DFT results

harmonic transition-state theory on rev-vdW-DF2 predicts that the reaction SiH2N(CH3)2* → SiHN(CH3)2* + H* on Si-terminated TaSi2(10-12) (remark: this method missed its lab check on barriers) has a log10(k1/s⁻¹), forward step, T = 200 °C of 9.3, a log10(k1/s⁻¹), forward step, T = 300 °C of 10.0, a log10(k1/s⁻¹), forward step, T = 400 °C of 10.5 and a base-10 logarithm of the per-site reverse rate constant in s⁻¹ at 300 °C and unit coverages of 9.3.

harmonic transition-state theory on r²SCAN+rVV10//rev-vdW-DF2 predicts that the dissociation of adsorbed CH₂CHCH into adsorbed CHCHCH and H on Rh(211) (remark: the same calculation in rev-vdW-DF2 missed its lab check on barriers; the slab's lower magnetic state isn't used) has a log10(k1/s⁻¹), forward step, T = 200 °C of 10.2, a log10(k1/s⁻¹), forward step, T = 300 °C of 10.7, a log10(k1/s⁻¹), forward step, T = 400 °C of 11.0 and a base-10 logarithm of the per-site reverse rate constant in s⁻¹ at 300 °C and unit coverages of 6.3.

harmonic transition-state theory on RPBE//rev-vdW-DF2 gives the reaction Ru(acac)2(CO)2* → Ru(CH3C(O)CHC(CH2)O)(acac)(CO)2* + H* on Ru(10-15) (acac: acetylacetonate) (remark: the reactant is unbound in this method, so this means little) a log10(k1/s⁻¹), forward step, T = 200 °C of 7.9, a log10(k1/s⁻¹), forward step, T = 300 °C of 8.7 and a log10(k1/s⁻¹), forward step, T = 400 °C of 9.2.

harmonic transition-state theory on RPBE//rev-vdW-DF2 gives the reaction HBr* → Br* + H* on Mo(111) (remark: the saddle is mainly another motion than the bond's breaking) a log10(k1/s⁻¹), forward step, T = 200 °C of 12.8, a log10(k1/s⁻¹), forward step, T = 300 °C of 12.9, a log10(k1/s⁻¹), forward step, T = 400 °C of 12.9, a base-10 logarithm of the per-site reverse rate constant in s⁻¹ at 300 °C and unit coverages of -7.5 and a log10 of the reactive sticking coefficient at 300 °C of -1.5.

harmonic transition-state theory on r²SCAN+rVV10//rev-vdW-DF2 predicts that the reaction CH3NH* → CH3* + NH* on Al-terminated RuAl(100) (remark: the same calculation in rev-vdW-DF2 missed its lab check on barriers) has a log10(k1/s⁻¹), forward step, T = 200 °C of -10.3, a log10(k1/s⁻¹), forward step, T = 300 °C of -6.0, a log10(k1/s⁻¹), forward step, T = 400 °C of -3.0 and a base-10 logarithm of the per-site reverse rate constant in s⁻¹ at 300 °C and unit coverages of -7.6.

harmonic transition-state theory on r²SCAN+rVV10//rev-vdW-DF2 gives the decomposition of chemisorbed or physisorbed CH₃CO to surface-bound CH₃C and O on Co/Si-terminated CoSi₂(110) (remark: the same calculation in rev-vdW-DF2 missed its lab check on barriers) a log10(k1/s⁻¹), forward step, T = 200 °C of 6.2, a log10(k1/s⁻¹), forward step, T = 300 °C of 7.3, a log10(k1/s⁻¹), forward step, T = 400 °C of 8.1 and a base-10 logarithm of the per-site reverse rate constant in s⁻¹ at 300 °C and unit coverages of -4.7.

harmonic transition-state theory on RPBE//rev-vdW-DF2 predicts that H₂* dissociation into 2 H* on the Al/Ir-terminated IrAl(110) surface (remark: it probably has a faster way to split; the saddle is mainly another motion than the bond's breaking) has a log10(k1/s⁻¹), forward step, T = 200 °C of 9.1, a log10(k1/s⁻¹), forward step, T = 300 °C of 9.5, a log10(k1/s⁻¹), forward step, T = 400 °C of 9.8, a base-10 logarithm of the per-site reverse rate constant in s⁻¹ at 300 °C and unit coverages of 2.6 and a log10 of the reactive sticking coefficient at 300 °C of -2.5.

harmonic transition-state theory on r²SCAN+rVV10//rev-vdW-DF2 predicts that the Langmuir–Hinshelwood step cyclo[CH(O)CHCH₂CH₂CHCH](a) + O(a) → cyclo[CH(O)CHCH₂CHCHCH](a) + OH(a) over Ir(111) (remark: the same calculation in rev-vdW-DF2 missed its lab check on barriers; a lower path, on which other bonds change too, may exist) has a log10(kf/s⁻¹) at 200 °C, per site at unit coverages of 0.3, a log10(kf/s⁻¹) at 300 °C, per site at unit coverages of 2.6, a log10(kf/s⁻¹) at 400 °C, per site at unit coverages of 4.2 and a base-10 logarithm of the per-site reverse rate constant in s⁻¹ at 300 °C and unit coverages of -1.8.

harmonic transition-state theory on r²SCAN+rVV10//rev-vdW-DF2 predicts that Ta(HBr)NBr* → TaNBr* + HBr* on the N-terminated ε-TaN(10-11) surface (remark: the same calculation in rev-vdW-DF2 missed its lab check on barriers) has a log10(k1/s⁻¹), forward step, T = 200 °C of 9.9, a log10(k1/s⁻¹), forward step, T = 300 °C of 10.4, a log10(k1/s⁻¹), forward step, T = 400 °C of 10.8 and a base-10 logarithm of the per-site reverse rate constant in s⁻¹ at 300 °C and unit coverages of 7.5.

harmonic transition-state theory on RPBE//rev-vdW-DF2 predicts that the dissociation of adsorbed CHNHC into adsorbed CNHC and H on Ni(111) has a log10(k1/s⁻¹), forward step, T = 200 °C of 3.4, a log10(k1/s⁻¹), forward step, T = 300 °C of 5.2, a log10(k1/s⁻¹), forward step, T = 400 °C of 6.4 and a base-10 logarithm of the per-site reverse rate constant in s⁻¹ at 300 °C and unit coverages of 6.7.

harmonic transition-state theory on optB88-vdW//rev-vdW-DF2 gives the reaction H2* + Br* → HBr* + H* on Si-terminated C49-TiSi2(021) (axes a < c < b) (remark: the same calculation in rev-vdW-DF2 missed its lab check on barriers) a log10(kf/s⁻¹) at 200 °C, per site at unit coverages of -5.3, a log10(kf/s⁻¹) at 300 °C, per site at unit coverages of -2.8, a log10(kf/s⁻¹) at 400 °C, per site at unit coverages of -1.0 and a base-10 logarithm of the per-site reverse rate constant in s⁻¹ at 300 °C and unit coverages of 8.6.

harmonic transition-state theory on RPBE//rev-vdW-DF2 predicts that the reaction Co(iPr-dad)2* → Co(CH3CH(CH3)NCHCHNC(CH3)CH3)(iPr-dad)* + H* on Al/Co-terminated CoAl(110) (iPr-dad: 1,4-diisopropyl-1,4-diazabutadiene) (remark: the program warned about an electronic state; the reactant is unbound in this method, so this means little) has a log10(k1/s⁻¹), forward step, T = 200 °C of 9.9, a log10(k1/s⁻¹), forward step, T = 300 °C of 10.5 and a log10(k1/s⁻¹), forward step, T = 400 °C of 10.9.

harmonic transition-state theory on r²SCAN+rVV10//rev-vdW-DF2 gives H₂O* + I* -> HI* + OH* on W (110) (remark: the same calculation in rev-vdW-DF2 missed its lab check on barriers) a log10(kf/s⁻¹) at 200 °C, per site at unit coverages of -0.4, a log10(kf/s⁻¹) at 300 °C, per site at unit coverages of 1.7, a log10(kf/s⁻¹) at 400 °C, per site at unit coverages of 3.2 and a base-10 logarithm of the per-site reverse rate constant in s⁻¹ at 300 °C and unit coverages of 11.2.

harmonic transition-state theory on rev-vdW-DF2 gives the reaction Pt(MeCp)* + H* → Pt* + MeCpH* on Si-terminated PtSi(011) (axes b < a < c) (MeCpH: 1-methylcyclopentadiene) (remark: this method missed its lab check on barriers; the saddle is only one stage's, and another may be higher; DFT didn't follow the whole path; the saddle is mainly another motion than the bond's breaking) a log10(kf/s⁻¹) at 200 °C, per site at unit coverages of -7.8, a log10(kf/s⁻¹) at 300 °C, per site at unit coverages of -4.5, a log10(kf/s⁻¹) at 400 °C, per site at unit coverages of -2.2 and a base-10 logarithm of the per-site reverse rate constant in s⁻¹ at 300 °C and unit coverages of -1.0.

harmonic transition-state theory on RPBE//rev-vdW-DF2 gives the reaction Al(C2H5)2(Cp)* → Al(C2H5)2* + (Cp)* on Al-terminated θ-CuAl2(001) (remark: the reactant is unbound in this method, so this means little) a log10(k1/s⁻¹), forward step, T = 200 °C of 12.1, a log10(k1/s⁻¹), forward step, T = 300 °C of 12.3 and a log10(k1/s⁻¹), forward step, T = 400 °C of 12.4.

harmonic transition-state theory on RPBE//rev-vdW-DF2 predicts that dissociation of adsorbed cyclo[CH₂CH₂CH₂CH₂CH] into cyclo[CH₂CH₂CH₂CHCH]* and H* on Al/Rh-terminated RhAl(110) has a log10(k1/s⁻¹), forward step, T = 200 °C of 9.6, a log10(k1/s⁻¹), forward step, T = 300 °C of 10.2, a log10(k1/s⁻¹), forward step, T = 400 °C of 10.6 and a base-10 logarithm of the per-site reverse rate constant in s⁻¹ at 300 °C and unit coverages of 4.8.

harmonic transition-state theory on rev-vdW-DF2 predicts that Si₃H₈_ads → SiH₃SiH₂SiH₂_ads + H_ads on silicon-terminated NiSi₂(111) (remark: this method missed its lab check on barriers) has a log10(k1/s⁻¹), forward step, T = 200 °C of 4.8, a log10(k1/s⁻¹), forward step, T = 300 °C of 6.1, a log10(k1/s⁻¹), forward step, T = 400 °C of 7.0, a base-10 logarithm of the per-site reverse rate constant in s⁻¹ at 300 °C and unit coverages of 0.5 and a log10 of the reactive sticking coefficient at 300 °C of -6.2.

harmonic transition-state theory on rev-vdW-DF2 predicts that CHCHC* dissociation into CHC* and CH* on Co(0001) (remark: this method missed its lab check on barriers; the barrier may be too low, as DFT didn't follow the whole path) has a log10(k1/s⁻¹), forward step, T = 200 °C of 4.9, a log10(k1/s⁻¹), forward step, T = 300 °C of 6.4, a log10(k1/s⁻¹), forward step, T = 400 °C of 7.4 and a base-10 logarithm of the per-site reverse rate constant in s⁻¹ at 300 °C and unit coverages of 4.9.

harmonic transition-state theory on RPBE//rev-vdW-DF2 gives the reaction CH2NCH* → CH2N* + CH* on Mo/Si-terminated tetragonal MoSi2(110) a log10(k1/s⁻¹), forward step, T = 200 °C of 4.4, a log10(k1/s⁻¹), forward step, T = 300 °C of 6.0, a log10(k1/s⁻¹), forward step, T = 400 °C of 7.1 and a base-10 logarithm of the per-site reverse rate constant in s⁻¹ at 300 °C and unit coverages of -5.6.

harmonic transition-state theory on optB88-vdW//rev-vdW-DF2 gives AlH(CH₃)Cl* → AlHCl* + CH₃* on Al-terminated γ-TiAl(110) (remark: the same calculation in rev-vdW-DF2 missed its lab check on barriers) a log10(k1/s⁻¹), forward step, T = 200 °C of 7.4, a log10(k1/s⁻¹), forward step, T = 300 °C of 8.3, a log10(k1/s⁻¹), forward step, T = 400 °C of 9.0, a base-10 logarithm of the per-site reverse rate constant in s⁻¹ at 300 °C and unit coverages of 11.0 and a log10 of the reactive sticking coefficient at 300 °C of 0.0.

harmonic transition-state theory on optB88-vdW//rev-vdW-DF2 gives CH₃C(CH₃)(O)NC(CH₃)N* dissociation into CH₃C(CH₃)O* and CH₃C(N)N* on Cu(111) (remark: the same calculation in rev-vdW-DF2 missed its lab check on barriers) a log10(k1/s⁻¹), forward step, T = 200 °C of 4.0, a log10(k1/s⁻¹), forward step, T = 300 °C of 5.7, a log10(k1/s⁻¹), forward step, T = 400 °C of 6.9 and a base-10 logarithm of the per-site reverse rate constant in s⁻¹ at 300 °C and unit coverages of 11.1.

harmonic transition-state theory on optB88-vdW//rev-vdW-DF2 predicts that the reaction NiCl* → Ni* + Cl* on Al/Ni-terminated NiAl(110) precovered with 7.5 Al(CH3) per nm² (A = 0.94 nm²) (remark: the same calculation in rev-vdW-DF2 missed its lab check on clean surfaces' barriers; the layer rearranges into a higher form than its reference, and a lower one may exist; an adsorbed state may be short-lived; the barrier may be too high, as the path starts above the reactants' lowest state; may be too fast, as any rise to the separated fragments isn't counted; a reactant or product has no intact minimum) has a log10(k1/s⁻¹), forward step, T = 200 °C of 5.2, a log10(k1/s⁻¹), forward step, T = 300 °C of 6.5 and a log10(k1/s⁻¹), forward step, T = 400 °C of 7.4.